the aqueous species Mg(C₅H₇O₂)(H₂O)₄⁺ (octahedral, singlet, ligand bound by 2 carbonyl O; ligand, in any protonation state: acetylacetonate) was studied in ωB97M-V/SMD//B3LYP-D4 with no outer waters, where its net atomic charge of magnesium from intrinsic atomic orbitals equals 1.65 e, its intrinsic atomic orbital charge on the acetylacetonate ligand equals -0.85 e, its average intrinsic atomic orbital (IAO) charge per coordinated water molecule equals 0.05 e and its partial charge on the most positive H atom from intrinsic atomic orbital analysis equals 0.434 e. Within ωB97M-V/SMD//B3LYP-D4 with no outer waters, [Mg(C₂O₄)(H₂O)₄] in water (octahedral, singlet, ligand bound by 2 carboxyl O; ligand, in any protonation state: oxalate) is found to have a net atomic charge of magnesium from intrinsic atomic orbitals of 1.65 e, an intrinsic atomic orbital charge on the oxalate ligand of -1.86 e, an average intrinsic atomic orbital (IAO) charge per coordinated water molecule of 0.05 e and a partial charge on the most positive H atom from intrinsic atomic orbital analysis of 0.435 e. Mg(H₂O)₆²⁺ (aq) (six-coordinate octahedral, total spin 0) was studied in ωB97M-V/SMD//B3LYP-D4 with no outer waters, where its net atomic charge of magnesium from intrinsic atomic orbitals equals 1.67 e, its average intrinsic atomic orbital (IAO) charge per coordinated water molecule equals 0.06 e and its partial charge on the most positive H atom from intrinsic atomic orbital analysis equals 0.436 e.